First-principles data

BEEF-vdW on rev-vdW-DF2 geometries gives an ordered monolayer of the amine C8H19N (R-NH2 → RNH2*, R = octyl) on clean Co(0001) (Γ = 5.44 molecules nm⁻², 2/cell) (remark: not checked against measurements; uncertain by about 0.2 μB) a change in the ferromagnetic slab's spin moment on coating of -0.2 μB per molecule.